We ran DFT-r2SCAN on barium calcium bismuth oxide (BaCa2Bi2O7) [I4/mmm, no. 139] and found that its interband ε2 (0.5 eV) is 0.00, its interband ε2 (0.75 eV) is 2.0, its interband ε2 (1 eV) is 10, its interband ε2 (1.25 eV) is 0.10, its interband ε2 (1.5 eV) is 0.01 and its interband ε2 (2 eV) is 0.62.

When Ti5Si3N [P63/mcm] is calculated with DFT-r2SCAN, the interband ε2 (0.5 eV) is 51, the interband ε2 (0.75 eV) is 36, the interband ε2 (1 eV) is 29, the interband ε2 (1.25 eV) is 24, the interband ε2 (1.5 eV) is 24 and the interband ε2 (2 eV) is 20.

When YPd2Zn2 [I4/mmm] is calculated with DFT-r2SCAN, the interband ε2 (0.5 eV) is 51, the interband ε2 (0.75 eV) is 54, the interband ε2 (1 eV) is 58, the interband ε2 (1.25 eV) is 27, the interband ε2 (1.5 eV) is 17 and the interband ε2 (2 eV) is 9.5.

We ran DFT-r2SCAN on La3InC [Pm-3m] and found that its interband ε2 (3 eV) is 8.7 and its interband ε2 (5 eV) is 7.8.

We ran DFT-r2SCAN on Hf3CSb [Cmcm] and found that its interband ε2 (0.5 eV) is 45, its interband ε2 (0.75 eV) is 28, its interband ε2 (1 eV) is 26, its interband ε2 (1.25 eV) is 24, its interband ε2 (1.5 eV) is 23 and its interband ε2 (2 eV) is 16.

When intermetallic Er3Os [Pnma, no. 62] is calculated with DFT-r2SCAN, the interband ε2 (3 eV) is 16 and the interband ε2 (5 eV) is 6.7.

We ran r2SCAN+rVV10 on AgGe2TeSe2 [Cmc21, no. 36] and found that its interband ε2 (3 eV) is 11 and its interband ε2 (5 eV) is 10.

When intermetallic LaAgGa6 [P4/mmm, no. 123] is calculated with DFT-r2SCAN, the interband ε2 (0.5 eV) is 144, the interband ε2 (0.75 eV) is 75, the interband ε2 (1 eV) is 34, the interband ε2 (1.25 eV) is 30, the interband ε2 (1.5 eV) is 24 and the interband ε2 (2 eV) is 21.

We ran DFT-r2SCAN on intermetallic HfNbMnFe [F-43m, no. 216] and found that its interband ε2 (3 eV) is 27 and its interband ε2 (5 eV) is 11.

We ran DFT-r2SCAN on intermetallic Ti4Rh3 [R-3, no. 148] and found that its interband ε2 (0.5 eV) is 106, its interband ε2 (0.75 eV) is 81, its interband ε2 (1 eV) is 54, its interband ε2 (1.25 eV) is 45, its interband ε2 (1.5 eV) is 36 and its interband ε2 (2 eV) is 18.

When ordered FeGa0.5Al0.5 [I4/mmm, no. 139] is calculated with DFT-r2SCAN, the interband ε2 (3 eV) is 13 and the interband ε2 (5 eV) is 10.

When MgHf2In3 [Cmmm] is calculated with DFT-r2SCAN, the interband ε2 (0.5 eV) is 28, the interband ε2 (0.75 eV) is 22, the interband ε2 (1 eV) is 24, the interband ε2 (1.25 eV) is 22, the interband ε2 (1.5 eV) is 24 and the interband ε2 (2 eV) is 23.

When francium gallium germanide (FrGaGe) [P-6m2, no. 187] is calculated with DFT-r2SCAN, the interband ε2 (3 eV) is 11 and the interband ε2 (5 eV) is 4.2.

When palladium bismuth phosphide (Pd3BiP) [Pnma, no. 62] is calculated with DFT-r2SCAN, the interband ε2 (0.5 eV) is 83, the interband ε2 (0.75 eV) is 65, the interband ε2 (1 eV) is 49, the interband ε2 (1.25 eV) is 37, the interband ε2 (1.5 eV) is 33 and the interband ε2 (2 eV) is 19.

When Sc4Co2NiIr [R-3m] is calculated with DFT-r2SCAN, the interband ε2 (0.5 eV) is 18, the interband ε2 (0.75 eV) is 15, the interband ε2 (1 eV) is 21, the interband ε2 (1.25 eV) is 21, the interband ε2 (1.5 eV) is 19 and the interband ε2 (2 eV) is 15.

When intermetallic Sc2IrIn [P4/mmm, no. 123] is calculated with DFT-r2SCAN, the interband ε2 (0.5 eV) is 19, the interband ε2 (0.75 eV) is 20, the interband ε2 (1 eV) is 25, the interband ε2 (1.25 eV) is 27, the interband ε2 (1.5 eV) is 28 and the interband ε2 (2 eV) is 19.